At the r²SCAN+rVV10 level, IrNb$_9$S$_{20}$ (#2) shows a DOS at the Fermi level (SOC included) of 0.32 per eV per atom and a spin-orbit-corrected cohesive energy E$_{coh}$ of 5.38 eV atom⁻¹.